Calculated properties

formula; theory; remark; result
amorphous Mo50Si32Ta18; r²SCAN; a learned potential made the glass; "volumetric mass density 9.655 g/cm3; average coordination number Z 12.2; average distance between bonded atoms 2.814 angstrom; formation energy E_f -0.134 eV atom⁻¹"
(SiO2)0.824(P2O5)0.176 glass; r2SCAN+rVV10; a learned potential made the glass; "volumetric mass density 2.387 g/cm3; modulus of elasticity in tension 65.6 GPa; average cation CN 4.05; average distance between bonded atoms 1.601 angstrom; formation energy E_f -2.72 eV atom⁻¹"
glassy Co70Si13B17; r²SCAN; a learned potential made the glass; "volumetric mass density 7.825 g/cm3; average coordination number Z 12.0; average distance between bonded atoms 2.409 angstrom; formation energy E_f -0.0620 eV atom⁻¹"
glassy Co40Fe30Nb10B20 (at.%); r²SCAN; a learned potential made the glass; "volumetric mass density 7.992 g/cm3; average coordination number Z 12.1; average distance between bonded atoms 2.487 angstrom; formation energy E_f -0.0154 eV atom⁻¹"
amorphous Si72Na21Zr7 oxide; r2SCAN+rVV10; a learned potential made the glass; "volumetric mass density 2.579 g/cm3; modulus of elasticity in tension 64.4 GPa; average cation CN 4.39; average distance between bonded atoms 1.869 angstrom; formation energy E_f -2.94 eV atom⁻¹"
(SiO2)0.707(La2O3)0.22(ZnO)0.073 glass; r2SCAN+rVV10; a learned potential made the glass; "volumetric mass density 4.227 g/cm3; modulus of elasticity in tension 75.4 GPa; average cation CN 5.16; average distance between bonded atoms 2.091 angstrom; formation energy E_f -3.24 eV atom⁻¹"
(Al2O3)0.379(TiO2)0.621 glass; r2SCAN+rVV10; a learned potential made the glass; "volumetric mass density 3.628 g/cm3; modulus of elasticity in tension 154 GPa; average cation CN 5.19; average distance between bonded atoms 1.884 angstrom; formation energy E_f -3.26 eV atom⁻¹"
(Nb2O5)0.222(Al2O3)0.044(TeO2)0.734 glass; r2SCAN+rVV10; a learned potential made the glass; "volumetric mass density 4.966 g/cm3; modulus of elasticity in tension 53.1 GPa; average cation CN 4.66; average distance between bonded atoms 1.950 angstrom; formation energy E_f -1.90 eV atom⁻¹"
(SiO2)0.773(Al2O3)0.227 glass; a learned potential; -; "volumetric mass density 2.374 g/cm3; atomic number density 70.97 atoms/nm³; average cation coordination 4.065"
amorphous As30Ge30Se40; r2SCAN+rVV10; a learned potential made the glass; "volumetric mass density 4.582 g/cm3; modulus of elasticity in tension 26.2 GPa; average coordination number Z 2.91; average distance between bonded atoms 2.441 angstrom; formation energy E_f -0.0628 eV atom⁻¹"
(TiO2)0.614(ZnO)0.328(Nb2O5)0.058 glass; r2SCAN+rVV10; a learned potential made the glass; "volumetric mass density 4.492 g/cm3; modulus of elasticity in tension 106 GPa; average cation CN 5.28; average distance between bonded atoms 1.954 angstrom; formation energy E_f -2.85 eV atom⁻¹"
glassy W71Al29; r²SCAN; a learned potential made the glass; "volumetric mass density 14.42 g/cm3; average coordination number Z 12.4; average distance between bonded atoms 2.831 angstrom; formation energy E_f 0.240 eV atom⁻¹"
(SiO2)0.732(ZrO2)0.237(P2O5)0.031 glass; r2SCAN+rVV10; a learned potential made the glass; "volumetric mass density 2.828 g/cm3; modulus of elasticity in tension 64.1 GPa; average cation CN 4.33; average distance between bonded atoms 1.736 angstrom; formation energy E_f -3.06 eV atom⁻¹"
amorphous Hf46Mg36Zr18 oxide; r2SCAN+rVV10; a learned potential made the glass; "volumetric mass density 6.963 g/cm3; modulus of elasticity in tension 141 GPa; average cation CN 5.87; average distance between bonded atoms 2.090 angstrom; formation energy E_f -3.49 eV atom⁻¹"
As18Sb24Te58 glass; r2SCAN+rVV10; a learned potential made the glass; "volumetric mass density 5.705 g/cm3; modulus of elasticity in tension 20.4 GPa; average coordination number Z 2.64; average distance between bonded atoms 2.807 angstrom; formation energy E_f 0.0496 eV atom⁻¹"
Si0.52Al0.3Y0.18O0.993N0.511 glass; a learned potential; -; "volumetric mass density 3.295 g/cm3; atomic number density 80.48 atoms/nm³; average cation coordination 4.529"
Ge40Te43S17 glass; r2SCAN+rVV10; a learned potential made the glass; "volumetric mass density 4.885 g/cm3; modulus of elasticity in tension 24.0 GPa; average coordination number Z 2.79; average distance between bonded atoms 2.552 angstrom; formation energy E_f -0.0250 eV atom⁻¹"
amorphous Hf54Al26Sc20 oxide; r2SCAN+rVV10; a learned potential made the glass; "volumetric mass density 7.195 g/cm3; modulus of elasticity in tension 160 GPa; average cation CN 5.89; average distance between bonded atoms 2.044 angstrom; formation energy E_f -3.62 eV atom⁻¹"
Hf0.74Si0.26O1.687N0.209 glass; r2SCAN+rVV10; a learned potential made the glass; "volumetric mass density 7.584 g/cm3; modulus of elasticity in tension 123 GPa; average cation CN 5.60; average distance between bonded atoms 2.029 angstrom; formation energy E_f -3.25 eV atom⁻¹"
amorphous In66Hf25Si9 oxide; r2SCAN+rVV10; a learned potential made the glass; "volumetric mass density 7.134 g/cm3; modulus of elasticity in tension 108 GPa; average cation CN 5.65; average distance between bonded atoms 2.109 angstrom; formation energy E_f -2.43 eV atom⁻¹"
Ge29As17Sb24Se30 glass; r2SCAN+rVV10; a learned potential made the glass; "volumetric mass density 5.171 g/cm3; modulus of elasticity in tension 30.8 GPa; average coordination number Z 3.05; average distance between bonded atoms 2.573 angstrom; formation energy E_f -0.0189 eV atom⁻¹"
Ge24As41Te27Se8 glass; r2SCAN+rVV10; a learned potential made the glass; "volumetric mass density 5.019 g/cm3; modulus of elasticity in tension 26.1 GPa; average coordination number Z 2.91; average distance between bonded atoms 2.540 angstrom; formation energy E_f 0.0560 eV atom⁻¹"
(In2O3)0.444(Ga2O3)0.169(SnO2)0.226(WO3)0.161 glass; r2SCAN+rVV10; a learned potential made the glass; "volumetric mass density 6.639 g/cm3; modulus of elasticity in tension 108 GPa; average cation CN 5.50; average distance between bonded atoms 2.066 angstrom; formation energy E_f -1.89 eV atom⁻¹"
(Al2O3)0.92(Y2O3)0.08 glass; r2SCAN+rVV10; a learned potential made the glass; "volumetric mass density 3.319 g/cm3; modulus of elasticity in tension 153 GPa; average cation CN 4.69; average distance between bonded atoms 1.861 angstrom; formation energy E_f -3.28 eV atom⁻¹"